DFT results

Compound; Case; Theory; Formation energy E_f [eV]
L21 ZrAu2In; neutral O interstitial (O_i), 32-atom cell, chemical potentials of the pure elements; r²SCAN+D3(BJ)-ATM; -1.18